- tetragonal MgMo2Rh3 (space group P4/mmm): DFT-r2SCAN (ρλ)_c 9.663 10⁻¹⁶ Ω m²
- tetragonal La2RhCuC (space group P4/mmm), using the La2RhAuC cell parameters: DFT-r2SCAN (ρλ)_c 16.94 10⁻¹⁶ Ω m²
- hexagonal ScHf3Nb2 (space group P-62m), using the ScHf3Zr2 cell parameters: DFT-r2SCAN (ρλ)_c 15.66 10⁻¹⁶ Ω m²
- tetragonal LaMg2Zn2 (space group I4/mmm): DFT-PBEsol (ρλ)_c 15.53 10⁻¹⁶ Ω m²
- Hf3ZrRh2 (space group P4/mmm), on the lattice of Hf3TaRh2: DFT-PBEsol (ρλ)_c 20.63 10⁻¹⁶ Ω m²
- tetragonal Sr2Cu (space group I4/mmm): DFT-PBEsol (ρλ)_c 15.10 10⁻¹⁶ Ω m², Poisson's ratio (Voigt–Reuss–Hill average) 0.262, polycrystalline longitudinal sound velocity 3.068 km/s, v_t (polycrystal) 1.742 km/s, Debye temperature from elastic constants 179.5 K
- tetragonal Pd5In (space group P4/mmm), using the Au5In cell parameters: DFT-PBEsol (ρλ)_c 12.06 10⁻¹⁶ Ω m²
- epsilon-TaN (space group P-62m): DFT-r2SCAN (ρλ)_c 39.18 10⁻¹⁶ Ω m²
- hexagonal MgSn5 (space group P-6m2): DFT-PBEsol (ρλ)_c 10.57 10⁻¹⁶ Ω m²
- trigonal Ag2GaAl2 (space group P-3m1): DFT-r2SCAN (ρλ)_c 12.91 10⁻¹⁶ Ω m²
- tetragonal AgSc4Zr (space group P4/mmm), using the MgSc4Zr cell parameters: DFT-PBEsol (ρλ)_c 25.39 10⁻¹⁶ Ω m²
- tetragonal ordered Ba0.5Sr0.5Au (space group P4/mmm): DFT-r2SCAN (ρλ)_c 14.41 10⁻¹⁶ Ω m²
- hcp Zn (space group P6_3/mmc): DFT-PBEsol (ρλ)_c 7.058 10⁻¹⁶ Ω m²
- CoPtSi4 (space group P4/mmm), at 9 GPa: DFT-r2SCAN (ρλ)_c 16.35 10⁻¹⁶ Ω m²
- rhombohedral Hf2Zr3Rh (space group R-3m), using the Hf2Ti3Rh cell parameters: DFT-PBEsol (ρλ)_c 11.03 10⁻¹⁶ Ω m²
- tetragonal ZrTiPd (space group P4/mmm): DFT-r2SCAN (ρλ)_c 19.89 10⁻¹⁶ Ω m²
- tetragonal MgPtGa3 (space group I4mm): DFT-r2SCAN (ρλ)_c 21.07 10⁻¹⁶ Ω m²
- hexagonal SrRh3Sn2 (space group P6mm): DFT-PBEsol (ρλ)_c 7.695 10⁻¹⁶ Ω m², Poisson's ratio (Voigt–Reuss–Hill average) 0.272, polycrystalline longitudinal sound velocity 4.774 km/s, v_t (polycrystal) 2.671 km/s, Debye temperature from elastic constants 326.1 K
- tetragonal VWGe2Si2 (space group P4mm): DFT-r2SCAN (ρλ)_c 43.70 10⁻¹⁶ Ω m²
- hexagonal BaLa (space group P-6m2): BLYP (ρλ)_c 14.38 10⁻¹⁶ Ω m²
- tetragonal Ti5W (space group P4/mmm): DFT-r2SCAN (ρλ)_c 12.96 10⁻¹⁶ Ω m²
- tetragonal BaMgPt2In (space group I-4m2), using the BaMgPt2Al cell parameters: DFT-PBEsol (ρλ)_c 16.59 10⁻¹⁶ Ω m²
- 4H-Au (space group P6_3/mmc), initial space group P63/mmc: GAM (ρλ)_c 9.401 10⁻¹⁶ Ω m²
- tetragonal PdAu2InSb2 (space group P-4m2): DFT-r2SCAN (ρλ)_c 19.58 10⁻¹⁶ Ω m²